| Formula | Symmetry | System | Theory | Remark | Result |
|---|---|---|---|---|---|
| LaGa3 | C2/m | - | r²SCAN | - | field gradient Vzz (La) 3.08 ×10²¹ V/m²; field gradient's asymmetry (La) 0.80; quadrupole coupling size (La) 15.4 MHz; highest NQR line (La) 3.06 MHz |
| Ga2MnSc | Cmcm, no. 63 | - | r²SCAN | - | electrons per atom (filled shells, Ga 4p) 2.6; band centre from the Fermi level (filled shells, Ga 4p) -2.97 eV |
| Br3InPb | P2_1/m, no. 11 | - | HSE06 | - | calculated least direct gap 2.74 eV; calculated band gap with spin-orbit coupling 2.39 eV; calculated least direct gap with spin-orbit coupling 2.42 eV |
| HfNbO6Sr2 | P4/mmm, no. 123 | - | r²SCAN | - | mean spins with what they induce (Nb) 0.62 μB |
| Cs3Tl3CaCl8 | R-3m | - | r2SCAN+rVV10 | - | volume 38 Å³ per atom |
| MoO4Sc | Pbcn, no. 60 | - | r2SCAN+U | - | shear modulus 84.9 GPa; Young's modulus 221 GPa; Poisson ratio 0.30; density 4.92 g/cm³; hydrostatic bulk modulus 184 GPa; universal anisotropy index 0.56 |
| La2PPt2Sb | P3m1, no. 156 | - | r²SCAN | - | mean Bader charge (La) 1.69 e; mean Bader charge (Pt) -1.13 e; mean Bader charge (Sb) -0.28 e; mean Bader charge (P) -0.84 e |
| Ca2MnSb2 | Cmc2_1, no. 36 | - | r2SCAN+rVV10 shifted to the HSE06 gap | - | calculated onset above band gap 0.55 eV; onset of direct absorption at 10 per μm 2.04 eV; direct absorption at 589 nm 16 per μm; efficiency of an ideal solar cell 0.5 μm thick by direct absorption 20.1 % |
| Rb3Pb2NpS6 | C2/m | - | r2SCAN+rVV10 | - | mean electron mass 13.00 electron masses |
| Fe3Mg2O8 | C2/m, no. 12 | - | r2SCAN+U | - | mean Bader charge (Mg) 1.77 e; mean Bader charge (Fe) 1.96 e; mean Bader charge (O) -1.18 e |
| SrPdCuSb2 | P4/nmm | - | r²SCAN | - | interband ε2 (0.5 eV) 90; interband ε2 (0.75 eV) 55; interband ε2 (1 eV) 29; interband ε2 (1.25 eV) 14; interband ε2 (1.5 eV) 8.0; interband ε2 (2 eV) 6.4 |
| Te | Pnnm | - | r2SCAN+rVV10 | - | interband ε2 (0.5 eV) 23; interband ε2 (0.75 eV) 5.5; interband ε2 (1 eV) 3.6; interband ε2 (1.25 eV) 3.3; interband ε2 (1.5 eV) 3.8; interband ε2 (2 eV) 13 |
| SrFeRuAs2 | I-4m2 | - | r²SCAN | - | states at the Fermi level 0.20 per eV per atom |
| C2H6N8O4 | P-1 | - | r2SCAN+rVV10 shifted to the HSE06 gap | - | refractive index at long wavelengths 1.71; electronic permittivity 2.94; refractive index at 589 nm 1.76; birefringence at long wavelengths 0.440; birefringence at 589 nm 0.495; Abbe number 23 |
| x-calcium orthosilicate | P2_1/c, no. 14 | - | r²SCAN | - | mean electron mass 0.53 electron masses |
| Ba3NiO9Ru2 | P6_3/mmc, no. 194 | Ru-99 Moessbauer spectrometry | r²SCAN | - | isomer shift against Ru metal (Ru) 0.00 mm/s; quadrupole coupling (Ru) -0.08 mm/s; field gradient Vzz (Ru) -0.97 ×10²¹ V/m²; field gradient's asymmetry (Ru) 0.18 |
| CuNi5Zn6 | Cmmm, no. 65 | - | r²SCAN | elastically unstable | elastic constant (C44) 110 GPa; elastic constant (C55) 111 GPa; elastic constant (C66) -12.9 GPa |
| Ag5O4PTe | P4/nmm, no. 129 | - | HSE06 | - | calculated least direct gap 1.75 eV; calculated band gap with spin-orbit coupling 1.37 eV; calculated least direct gap with spin-orbit coupling 1.61 eV |
| Bi2F11Hf | Ibam, no. 72 | - | r²SCAN | - | mean Bader basin volume (Bi) 15.5 Å³; mean Bader basin volume (Hf) 9.4 Å³; mean Bader basin volume (F) 14.7 Å³ |
| MgMnTi(PO4)3 | Cc | - | r2SCAN+U | - | volume 12 Å³ per atom |
| La3O7Pu | Cmcm, no. 63 | - | r2SCAN+U | - | calculated band gap 1.8 eV |
| As2Ba6ClI3 | C2/m, no. 12 | - | r2SCAN+rVV10 | - | field gradient Vzz (As) 1.58 ×10²¹ V/m²; field gradient's asymmetry (As) 0.00; quadrupole coupling size (As) 11.9 MHz; highest NQR line (As) 5.94 MHz; field gradient Vzz (Cl) 0.42 ×10²¹ V/m²; field gradient's asymmetry (Cl) 0.01 |
| Ba3In2Sb4 | Pnnm, no. 58 | - | r2SCAN with spin–orbit coupling | - | r2SCAN gap with the coupling 0.11 eV |
| KHIBr | Pm | - | r2SCAN+rVV10 | - | mean Bader basin volume (K) 22.8 Å³; mean Bader basin volume (H) 5.0 Å³; mean Bader basin volume (I) 56.1 Å³; mean Bader basin volume (Br) 43.8 Å³ |
| Cs3PaTe4 | Cmmm | - | r2SCAN+rVV10 | - | bulk over shear modulus 1.99; longitudinal sound speed 2.53 km/s; transverse sound speed 1.38 km/s; mean sound speed 1.54 km/s; Debye temperature 128 K; minimum lattice thermal conductivity 0.23 W/(m K) |
| Cr5W4 | I4/mmm, no. 139 | - | r²SCAN | - | states at the Fermi level 0.27 per eV per atom |
| Cl2O8Se3Sr3 | Pnma, no. 62 | - | r²SCAN | - | distance to the next valence band 0.00 eV |
| C3H5N5 | P2_1/c, no. 14 | - | r2SCAN+rVV10 | - | electron density of states mass 7.1 m_e; effective density of conduction states at 300 K 4.8e+20 per cm³; distance to the next conduction band 0.00 eV; hole mass 6.5 m_e; hole density of states mass 6.9 m_e; effective density of valence states at 300 K 4.5e+20 per cm³ |
| La7Sc | Fm-3m | - | r²SCAN | - | states at the Fermi level 1.38 per eV per atom |
| CoSbSc | P-62m, no. 189 | - | r²SCAN | - | nearest neighbours (Co–Sb) 2.61 Å; nearest neighbours (Sc–Sb) 2.85 Å |
| Au2LaSn | P6_3/mmc, no. 194 | - | r²SCAN | - | states at the Fermi level per eV per atom of its element (La 5d) 0.76; states at the Fermi level per eV per atom of its element (La 4f) 0.078; states at the Fermi level per eV per atom of its element (Au 5d) 0.10; states at the Fermi level per eV per atom of its element (Sn 5s) 0.049; states at the Fermi level per eV per atom of its element (Sn 5p) 0.66 |
| Nb3Se6Y | P6_3/mcm, no. 193 | - | r2SCAN shifted to the HSE06 gap | - | calculated onset above band gap 0.83 eV; onset of direct absorption at 10 per μm 1.79 eV; direct absorption at 589 nm 34 per μm; efficiency of an ideal solar cell 0.5 μm thick by direct absorption 11.1 % |